Computed values

[HSE06 + spin-orbit coupling] orthorhombic rubidium tetracyanoplatinate(II) [Imma], p-type conduction: Seebeck coefficient α for a doping density of 1e+18/cm³ at 900 K = 701 μV K⁻¹, Seebeck coefficient α for a doping density of 1e+19/cm³ at 900 K = 503 μV K⁻¹, Seebeck coefficient α for a doping density of 1e+20/cm³ at 900 K = 303 μV K⁻¹, Seebeck coefficient α for a doping density of 1e+21/cm³ at 900 K = 88 μV K⁻¹
[HSE06 + spin-orbit coupling] SrZn(SeO4)2 [R-3], holes (remark: The holes are so heavy that they may hop rather than move in bands, which the calculation assumes): Seebeck coefficient α for a doping density of 1e+18/cm³ at 900 K = 902 μV K⁻¹, Seebeck coefficient α for a doping density of 1e+19/cm³ at 900 K = 703 μV K⁻¹, Seebeck coefficient α for a doping density of 1e+20/cm³ at 900 K = 505 μV K⁻¹, Seebeck coefficient α for a doping density of 1e+21/cm³ at 900 K = 306 μV K⁻¹
[r2SCAN + spin-orbit coupling] rhombohedral NaSr3NbO6 [R-3c], n-type conduction: Seebeck coefficient α for a doping density of 1e+18/cm³ at 900 K = -782 μV K⁻¹, Seebeck coefficient α for a doping density of 1e+19/cm³ at 900 K = -583 μV K⁻¹, Seebeck coefficient α for a doping density of 1e+20/cm³ at 900 K = -385 μV K⁻¹, Seebeck coefficient α for a doping density of 1e+21/cm³ at 900 K = -187 μV K⁻¹
[HSE06 + spin-orbit coupling] cubic Zn4B6O12Se [I-43m], n-type conduction: Seebeck coefficient α for a doping density of 1e+18/cm³ at 900 K = -544 μV K⁻¹, Seebeck coefficient α for a doping density of 1e+19/cm³ at 900 K = -347 μV K⁻¹, Seebeck coefficient α for a doping density of 1e+20/cm³ at 900 K = -164 μV K⁻¹